Task: estimate the MACE-MPA-0 (machine-learned potential) result for KS3I (space group R3m, No. 160).
Answer: elastic stiffness coefficient c11 24.51 GPa, elastic stiffness coefficient c12 10.17 GPa, elastic stiffness coefficient c13 3.27 GPa, elastic stiffness coefficient c33 13.38 GPa and elastic stiffness coefficient c44 2.09 GPa

Task: estimate the PBE result for Ba2ZrTe4 (space group I4/mmm).
Answer: V/N 39.2 Å3/atom

Task: estimate the LDA (VWN) result for ordered Hf0.25Zr0.75N (space group C2/m, No. 12) ([010] axis strained by +2.4%, remaining dimensions unchanged).
Answer: D(E) averaged from about 0.2 eV below to about 0.2 eV above EF 0.326 states/eV per atom

Task: estimate the PBEsol result for NiC6 (space group P6/mmm, No. 191).
Answer: theoretical density 3.805 g cm⁻³, avg. NN distance rNN 1.549 angstrom, lattice parameter a 4.322 angstrom, unit-cell edge length c 3.528 angstrom and average distance from the Ni site to its 12 nearest neighbors 2.282 angstrom

Task: estimate the optB88-vdW result for LiZnAuSn (space group F-43m) (remark: doubtful: it includes the strain energy of another functional's geometry).
Answer: formation energy from the elements -0.20 eV atom⁻¹

Q: What does PBEsol give for monoclinic AlGaO3 (-2% (001) biaxial strain)?
A: The hole conductivity effective mass (directional harmonic mean) is 2.801 m₀, the strain energy per atom is 9.500 meV per atom and the average in-plane stress (tensile positive) is -7.205 GPa.

Q: What does PBEsol give for Cs2AgSbCl6 double perovskite (space group Fm-3m)?
A: The lowest optical phonon frequency at Γ (imaginary shown as negative) is 18.58 cm-1, the mean high-frequency relative permittivity is 4.845, the n_avg (long-wavelength limit, mean over directions) is 2.201 and the birefringence n∥ − n⊥ relative to the optic axis is 0.000.

Task: estimate the PBE result for BiInNi4 (space group P-6m2, No. 187) (P = 8 GPa).
Answer: V/N 14.0 Å3/atom